First-principles data

When gaseous [W(NH2)5]2 is calculated with ωB97M(2)//PBE0-D3(BJ) (remark: a ground state's spin is unsure), the energy of the triplet above the singlet is 0.6 kJ/mol.

We ran PBEsol (partly with r2SCAN force constants) + T-matrix and Boltzmann transport on silicon at the indium position in cubic indium phosphide [F-43m] (1E20 defects/cc, defect charge +1, free-carrier scattering off) (remark: the same calculation in r2SCAN missed its lab check on dopants that give free carriers; the defect's scattering is probably a little low) and found that its phononic thermal conductivity kph at 200 K is 37.3 W/(m·K), its phononic thermal conductivity kph at 400 K is 20.1 W/(m·K) and its phononic thermal conductivity kph at 600 K is 13.1 W/(m·K).

When the gas-phase dissociative electron attachment e⁻ + CH2=CHCN → CHCHCN⁻ + H (parent molecule: acrylonitrile) is calculated with ωB97M-V//ωB97X-D3(BJ) (remark: not checked against measurements), the thermochemical threshold Eth(0 K) is 2.89 eV.

We ran ωB97M-V//ωB97X-D3(BJ) on the gas-phase dissociation CoCp(C2H4)2⁺ → CoCp(C2H4) + C2H4⁺ (remark: not checked against measurements; the double hybrid and the other functionals disagree) and found that its D(0 K) is 4.37 eV.